DFT results

* monoclinic Se₆SnTaZr [Cm], sheet, 1L: TM (remark: doubtful) work function φ 5.3 eV
* trigonal C₂Ge₂Si₃Sn(112̄0) slab [P3m1], t_film = 5.4 Å: PBEsol work function φ 4.8 eV
* tetragonal Au₂BaBiSb(100) slab [P4/nmm], t_film = 4.9 Å: r²SCAN+rVV10 (remark: doubtful) work function φ 3.4 eV
* monoclinic AuPt₄Sn(001) slab [P2₁/m], t_film = 20.8 Å: r²SCAN+SOC work function φ 5.1 eV
* trigonal CNb₂Se₂ [P3̄m1], sheet, 1L: GAM work function φ 4.9 eV
* SeTe₃Zr₂, Hf_Zr (next to 6 Te) in a sheet, 1 of 12 replaced: WC (remark: doubtful) work function φ 5.0 eV
* tetragonal Cu₄PtRh(110) slab [P4/mmm], t_film = 5.7 Å: TM work function φ 5.1 eV
* orthorhombic BaPdZn₂(001) slab [Cmcm], t_film = 15.1 Å: PBEsol work function φ 3.5 eV
* monoclinic Au₉Sn(010) slab [C2/m], t_film = 8.3 Å: r²SCAN work function φ 4.9 eV
* tetragonal CePtSi(100) slab [I4₁md], t_film = 10.2 Å: GAM work function φ 3.5 eV
* GaSiZr₄, (101) film, thickness ≈ 8 Å, indices referred to the ordered cell: rev-vdW-DF2 work function φ 3.7 eV
* VRhAs, (100) film, about 12 Å thick, with Sb for the outermost As: PBEsol (remark: doubtful) work function φ 4.2 eV
* orthorhombic CoGeZr(010) slab [Pnma], t_film = 7.8 Å: HSEsol work function φ 4.3 eV
* AgBrCl, V_Cl[0] in a sheet, 36 atoms per supercell: PBEsol (remark: doubtful) work function φ 6.4 eV
* tetragonal Al₃Co₂Zn(110) slab [P4/mmm], t_film = 8.1 Å: PBEsol work function φ 4.7 eV
* tetragonal Al₃FeMn₂(110) slab [P4/mmm], t_film = 6.0 Å: r²SCAN (remark: doubtful) work function φ 4.7 eV